With r2SCAN, we obtain for NaLu3MnF12 (P3) (remark: the magnetic order is undecided) a net magnetic moment of 0.29 μB/atom.

Calculations on rubidium thiocyanate (R3m) with r2SCAN yield a net magnetic moment of 0.00 μB/atom.